DFT results

amorphous InGaZnO4 of low density (5.53 g/cm³), O atom (neighbours Zn at 1.90 Å (which has 4 O), Ga at 1.95 Å (5 O), Zn at 1.98 Å (4 O), In at 2.32 Å (6 O)), defect-free, quenched sample 1, 1 eV broadening, energy scale calibrated to ZnO's measured peak
functional: r²SCAN with a full core hole
remark: such values missed their lab check; a learned potential made the glass
rising-edge energy at 0.25 Mb in the O K-edge absorption spectrum: 532.48 eV
center of gravity of the O K-edge absorption from 528 to 548 eV: 538.70 eV
oxygen K-edge absorption peak energy (1st of 3 peaks): 534.5 eV
O K-edge NEXAFS peak energy (2nd peak out of 3): 538.9 eV
O K-edge XANES peak position (peak 3 of 3): 545.8 eV

Cr on free-standing pristine graphene under +4% biaxial strain (tensile)
functional: HSE06+rVV10 on r²SCAN+rVV10 geometries
remark: not checked against measurements; assumes that the spin changes freely
barrier to cross the sheet from its landing position: 6.47 eV

SiI on Si-terminated TaSi2(10-12)
functional: rev-vdW-DF2
nearest-neighbour distance from adsorbate Si to surface Si: 2.40 angstrom
shortest adsorbate-to-substrate Si–Ta bond distance: 2.66 angstrom
Si–I bond distance in the adsorbate: 2.48 angstrom

the reaction PH3* → PH2* + H* on Ni-terminated δ-Ni2Si(100) (axes b < a < c)
functional: RPBE//rev-vdW-DF2
remark: not checked against measurements
ΔE of reaction with adsorbates at infinite separation: -0.27 eV

initially bare β-Si3N4(10-10), after replacing 2 N by 3 O at 0.8 places per nm², reaction 2 N(surface) + 3/2 O2(g) → 3 O(surface) + N2(g), 1.32 nm² cell
functional: RPBE//r²SCAN+rVV10
remark: not checked against measurements; a rebuilt layer, which a real surface needn't reach
mean energy change of the reaction on going from zero to this coverage: -11.99 eV

(101) face of alpha-cristobalite SiO2 carrying 4.9 hydroxyls per square nanometre as single silanols, surface O atom (bonded to H and Si, and to Ge of the adsorbate; donating an H bond to O; level with the adsorbate-free surface's top heavy atom) beside intact adsorbed GeF4, adsorbed at an areal density of 0.61/nm²
functional: r²SCAN on r²SCAN+rVV10 geometries
remark: at best metastable, as a reacted form is lower
ground-state Bader charge of O: -1.46 e
Bader charge on core-ionised O, counting the hole's positive charge: -0.91 e

CHCHO* dissociation into HCO* and CH* on W(110)
functional: rev-vdW-DF2
remark: not checked against measurements
ΔE of reaction with adsorbates at infinite separation: -0.85 eV

amorphous Si2N2O (1.7 NH2/nm², 3.4 OH/nm², 3.4 NH/nm²), reaction N-H* + Ge2H6 → N-GeH2(GeH3)* + H2, 1.18 nm² supercell, gas pressure 10 Pa
functional: transition-state theory on r²SCAN+rVV10
remark: this method missed its lab check on sticking probabilities; its edge-sharing tetrahedra may be unusually reactive; one patch of a glass that a learned potential made; the slab has a lower form; with estimated vibrations
log10 of the net rate per site in s⁻¹ at 150 °C, ignoring competing reactions: -17.2
log10 of the net rate per site in s⁻¹ at 250 °C, ignoring competing reactions: -14.1
log10 of the net rate per site in s⁻¹ at 350 °C, ignoring competing reactions: -12.0
log10 of the net rate per site in s⁻¹ at 450 °C, ignoring competing reactions: -10.4

Ge(100)-(2×1)-H phase with all dimers doubly occupied as H–Ge–Ge–H, band of the antisymmetric deformation of CH3 bonded to C (mixed with the scissor of CH2 bonded to C and N; 5 modes per cell) at the reacting site after the step Ge-H* + Hf(NEtMe)4 → Ge-Hf(NEtMe)3* + HNEtMe, lateral cell size 1.3 nm²
functional: r²SCAN+rVV10
remark: the product may have lower forms
harmonic frequency ω of the band's lowest-frequency mode: 1472 cm⁻¹
maximum harmonic wavenumber among the band's modes: 1491 cm⁻¹

bismuth impurity at the CSL Σ5 (210)[001] symmetric tilt boundary in fcc copper, Γ = 1/0.86 atoms/nm²
functional: RPBE
remark: only its sign in r2SCAN was checked against measurements
effect of solute on work of separation, per solute atom, Rice-Wang (positive = cohesion-enhancing, negative = embrittling), ground-state solute site on either fracture surface: -1.53 eV

H_i in a-In-Ga-Zn-O (In:Ga:Zn = 1:3:2)
functional: hybrid DFT (HSE06)
remark: a learned potential made the glass; not checked against measurements; the RPA puts such levels lower in energy; some of its traps are shallow in r2SCAN, and may ionise in a larger cell
std. dev. of the charge-state transition level ε(+1/-1) over sites: 0.17 eV
std. dev. of ε(+1/-1) across sites, each charge state taken after any hop to lower energy: 0.16 eV

gas-phase reaction Ru(CO)4(thf) → Ru(CO)3(thf) + CO, thf: tetrahydrofuran
functional: a collision-limit estimate on r²SCAN-D4//PBE0-D3(BJ)
remark: not checked against measurements
common logarithm of an upper bound on the high-pressure-limit rate constant in s⁻¹ at 200 °C: 4.4
common logarithm of an upper bound on the high-pressure-limit rate constant in s⁻¹ at 300 °C: 6.7
common logarithm of an upper bound on the high-pressure-limit rate constant in s⁻¹ at 400 °C: 8.4

O vacancy near the interface of SiO2 on Si-strained Si0.75Ge0.25(001), within a-SiO2, 2.7 Å beyond interface 1, first shell of 2 Si
functional: TASK
remark: one site in one model; one charge is only metastable; the same calculation in HSE06 missed its lab check
defect transition level (+1/0) above E_V of Si0.75Ge0.25: -3.30 eV

product complex of the gas-phase protolysis Ir(MeCp)(cod) + HI → Ir(cod)I + MeCpH, singlet; MeCpH: 1-methylcyclopentadiene, cod: 1,5-cyclooctadiene
functional: ωB97X-D3(BJ)
relative entropy at 298 K and 1 bar (vs. separated reactants): -165.3 J/(mol K)
Hirshfeld fragment charge (first reactant): 0.21 e

diamond cubic Si [Fd-3m], As on Si's site next to interstitial N, charge +1, spin 1/2, about C1 symmetry, nucleus: Si with 1 N at 1.74 Å, 2 Si at 2.33 to 2.46 Å and 1 As at 2.40 Å, 2.98 Å from the atom with the most spin
functional: r²SCAN on HSE06 geometries
remark: this charge is never the stable one
Voronoi atomic spin population ρ: 0.017 electrons

Si2Cl6 on AlN(0001) where each top Al atom carries either NH2 (three in four) or NH3 (one in four), molecular adsorption, coverage 1.00 nm⁻²
functional: rev-vdW-DF2//r²SCAN+rVV10
remark: not checked against measurements; the slab has an unscreened polarization field; at best metastable, as a reacted form is lower in r2SCAN+rVV10
adsorption energy, defined as E(adsorbate/surface) − E(surface) − E(free adsorbate): -0.45 eV

the reaction Al(CH3)3* → Al(CH3)2* + CH3* on Al/Ni-terminated NiAl(110) precovered with 5.3 CH3 per nm², 0.94 nm² cell
functional: harmonic transition-state theory on optB88-vdW//rev-vdW-DF2
remark: the same calculation in rev-vdW-DF2 missed its lab check on clean surfaces' barriers; the saddle has no imaginary mode on a rigid slab; may be too fast, as any rise to the separated fragments isn't counted
log10(k_f/s⁻¹) at 200 °C: 10.4
log10(k_f/s⁻¹) at 300 °C: 10.8
log10(k_f/s⁻¹) at 400 °C: 11.0
log10 γ (reaction probability per gas-phase collision with the surface, no blocking by the layer, 300 °C): -0.1

aqueous oxidation of the Si-C bond of Si(OSiH3)3-CH3 (a cluster model of a low-k organosilicate) by H2O2 with F⁻, stepwise oxidation by 1 molar preassociated etchant with 3 added explicit waters
functional: PBE0-D3(BJ)/SMD//B3LYP-D4
remark: this method missed its lab check; the change with temperature is unreliable
log10 of the per-bond transition state theory rate in s⁻¹ at 80 °C with 1 M preformed etchant complex: -9.8

an O vacancy with added N near the interface of orthorhombic Hf0.5Zr0.5O2(100) on amorphous SiO2, 0.7 Å into the orthorhombic Hf0.5Zr0.5O2 from interface 1
functional: hybrid DFT (HSE06)
remark: one site in one model; shallow levels aren't counted; includes a wider rearrangement of the stack; its depth differs with its charge
thermodynamically stable charge state at E_F = E_VBM of orthorhombic Hf0.5Zr0.5O2: 4 e
lowest-energy charge state with the Fermi level at the conduction-band minimum of orthorhombic Hf0.5Zr0.5O2: -1 e

CSi [P63mc], C primary knock-on atom (PKA), 4H polytype, PKA on one of the inequivalent sites with 4 Si nearest neighbors, 192-atom supercell at 0 K, recoil along [-0.03 -0.97 1 0.8], 57° from the direction to a bonded neighbor, impact parameter 1.6 Å with the Si atom 4.1 Å ahead
functional: r²SCAN molecular dynamics
remark: not checked against measurements
total formation energy of the relaxed defects left by a recoil of 22.6 eV: 11.73 eV
total formation energy of the relaxed defects left by a recoil of 24.8 eV: 11.79 eV

CCCHCHCC* → CCCHCCC* + H* on Al/Ir-terminated IrAl(110)
functional: rev-vdW-DF2
remark: a much lower path may exist
C-H bond length in the transition state (breaking bond): 1.51 angstrom
modulus of the imaginary harmonic frequency of the transition structure on a rigid slab: 883 cm⁻¹
net charge on the adsorbate at the saddle point (Bader partitioning): -1.99 e
zero-point energy correction to the forward activation energy: -0.19 eV

gas-phase dissociative electron attachment e⁻ + Sn(acac)2 → Sn(acac)⁻ + acac, acac: acetylacetonato
functional: B2GP-PLYP-D3(BJ)//ωB97X-D3(BJ)
remark: not checked against measurements; a ground state's spin is unsure
thermodynamic threshold energy at 0 K: 3.37 eV

bare RuAl(110) surface, Cl atom (in Cl3Ti; bonded to Ti, and to Ru of the surface; one of 3 alike) of reacted TiCl4 (split into Cl3Ti (on Al and Ru) and Cl (on Al and Ru)), adsorbed at an areal density of 1.00/nm²
functional: r²SCAN on r²SCAN+rVV10 geometries
remark: other products may be lower
ground-state Bader charge of Cl: -0.60 e
Bader charge on core-ionised Cl, counting the hole's positive charge: -0.04 e
gain in QTAIM electron population of the adsorbate due to the core hole (exaggerates the charge transfer): 0.63
range of initial-state Cl 2p3/2 core-level shifts among like atoms (max − min): 0.37 eV

single gas-phase pair of neutral He and Cs atoms, lowest state found, a positive value means Cs is the positive end of the dipole
functional: scalar-relativistic r²SCAN
dipole moment at a separation of 2.4 Å: -1.51 D
dipole moment at a separation of 2.6 Å: -1.65 D
dipole moment at a separation of 2.8 Å: -1.67 D
dipole moment at a separation of 3 Å: -1.61 D
dipole moment at a separation of 3.25 Å: -1.48 D
dipole moment at a separation of 3.5 Å: -1.30 D